compound  symmetry  case  theory  result
Te₄Sb₃AsCl₄  Cm  -3% (001) biaxial strain  rVV10  lowest zone-center optical phonon frequency (negative if imaginary) 38.41 cm-1
Ba₂ScO₃F  P4/nmm  constrained to the Ba₂YO₃F lattice  DFT-r2SCAN  lowest zone-center optical phonon frequency (negative if imaginary) 40.18 cm-1; average electronic part of the relative permittivity 3.496; mean long-wavelength refractive index 1.870; refractive index difference ne − no -0.057
TiMnRhPb  F4̄3m  -  HSEsol  lowest zone-center optical phonon frequency (negative if imaginary) 192.1 cm-1
dehydroxylated pyrophyllite (Al2Si4O11)  P-1  +1.5% uniaxial strain along [010]  HSE06+D3(BJ)  lowest zone-center optical phonon frequency (negative if imaginary) 93.20 cm-1